HSE06 on r2SCAN geometries predicts that a Ga atom (bonded to 5 O; 3.60 Å from the defect) at an O vacancy (charge 0; the missing O was bonded to 1 In, 1 Ga and 2 Zn; nearest metals Ga at 1.5 Å, Zn at 1.7 Å, In at 2.3 Å, Zn at 2.6 Å and Zn at 3.3 Å) in InGaZnO4 in the amorphous state (remark: such values missed their lab check; a learned potential made the glass) has a gallium-71 quadrupolar coupling C_Q of 15.9 MHz.